First-principles data

| Compound | Case | Theory | Remark | Result |
|---|---|---|---|---|
| surface reaction CH3CH2I_ads → CH3CHI_ads + H_ads on Ru(0001) with 9.8 × 10¹⁴ cm⁻² of preadsorbed O | slab area 1.02 × 10⁻¹⁴ cm² per cell | rev-vdW-DF2 | this method missed its lab check on clean surfaces' barriers; the layer rearranges into a higher form than its reference, and a lower one may exist | reaction barrier measured from the adsorbed reactant 1.34 eV; Ea,rev (from separately adsorbed products) 0.80 eV |
| dissociation of surface-bound SiH3N(C(CH3)(NCH3))(CH3) into surface-bound N,N'-dimethylacetamidinate (Me-amd) and SiH3 on Ni/Si-terminated NiSi(010) (axes b < a < c) | Me-amd: N,N'-dimethylacetamidinate | rev-vdW-DF2 | this method missed its lab check; it probably has a faster way to split | reaction barrier measured from the adsorbed reactant 0.39 eV; transition-state energy referenced to the vapour-phase reactant -1.71 eV |
| splitting of surface-bound Si3H8 into adsorbed SiH3SiH2SiH2 and one hydrogen adatom on the silicon-terminated (111) face of NiSi2 precovered with 15.6 nickel atoms per square nanometer | slab area 1.15 × 10⁻¹⁴ cm² per cell | rev-vdW-DF2 | this method missed its lab check on clean surfaces' barriers; an adsorbate has partly split; it may split as it lands | reaction barrier measured from the adsorbed reactant 0.25 eV |
| the reaction W(C2H4)Br* → WBr* + C2H4* on W(110) | - | r2SCAN+rVV10//rev-vdW-DF2 | the same calculation in rev-vdW-DF2 missed its lab check | reaction barrier measured from the adsorbed reactant 1.57 eV |